DFT results

## bare Cu(111), reaction AlHMe2 → AlMe2* + H* (AlHMe2 = hydridodimethylaluminium) at a full inhibitor layer of butanethiol (bound by BuSH → C4H9S* + ½ H2; 6.1 per nm²), 1.48 nm² cell, gas at 10 Pa
transition-state theory on rev-vdW-DF2//r²SCAN+rVV10 results
remark: not checked against measurements; from a constrained structure, not a true saddle; the top may be a constrained point on the way into the layer; with estimated vibrations
base-10 logarithm of the unimolecular rate constant from the adsorbed state in s⁻¹ at 250 °C: -10.7

## clean Mo(110) surface, reaction Mo(cht)(CO)3 → Mo(cht)(CO)2* + CO* (Mo(cht)(CO)3 = tricarbonyl(cycloheptatriene)molybdenum) at a full inhibitor layer of bis(dimethylamino)dimethylsilane (bound by SiMe2(NMe2)2 → SiC6H17N2* + ½ H2; 2.0 per nm²), lateral cell area 1.54 nm², under 10 Pa of gas
transition-state theory on optB88-vdW//r²SCAN+rVV10 results
remark: not checked against measurements; from a constrained structure, not a true saddle; the inhibitors move aside, over an unknown barrier; the rate leaves out the wait in a deeper state, so may be far too fast; the top may be a constrained point on the way into the layer; with estimated vibrations
base-10 logarithm of the unimolecular rate constant from the adsorbed state in s⁻¹ at 250 °C: 1.3

## a-SiO2 (4.1 OH/nm²), reaction Ru(PhEt)(Et-chd) → Ru(PhEt)* + Et-chd (Ru(PhEt)(Et-chd) = (1-ethyl-1,4-cyclohexadiene)(ethylbenzene)ruthenium) at a full inhibitor layer of (dimethylamino)trimethylsilane (bound by SiMe3(NMe2) + H* → SiC3H9* + C2H7N; 2.8 per nm²), less one molecule per cell,, lateral cell area 1.45 nm², under 10 Pa of gas
transition-state theory on rev-vdW-DF2//r²SCAN+rVV10 results
remark: not checked against measurements; from a constrained structure, not a true saddle; one patch of a glass that a learned potential made; the constraint may raise the top; the slab has a lower form; the true top may be higher; with estimated vibrations
base-10 logarithm of the unimolecular rate constant from the adsorbed state in s⁻¹ at 250 °C: -14.7

## bare W(110), reaction Ru(EtCp)2 → Ru(EtCp)* + EtCp* (Ru(EtCp)2 = bis(ethylcyclopentadienyl)ruthenium) at a full inhibitor layer of butanethiol (bound by BuSH → C4H9S* + ½ H2; 6.1 per nm²), less one molecule per cell,, 1.48 nm² cell, gas at 10 Pa
transition-state theory on optB88-vdW//r²SCAN+rVV10 results
remark: not checked against measurements; a structure isn't fully relaxed; from a constrained structure, not a true saddle; the reference layer relaxed to a lower form; with estimated vibrations
base-10 logarithm of the unimolecular rate constant from the adsorbed state in s⁻¹ at 250 °C: -35.3